r2SCAN+rVV10 run on AlMe3 adsorbed on α-cristobalite SiO2(101) with 4.9 Si-H per nm², molecular adsorption, coverage 0.61 nm⁻² finished: surface preparation energy (distortion to the adsorption geometry) = 0.14 eV, deformation energy of the adsorbate = 0.20 eV, adsorbate-surface interaction energy E_int at the adsorbed geometry = -0.92 eV, nonlocal dispersion contribution to the adsorption energy = -0.30 eV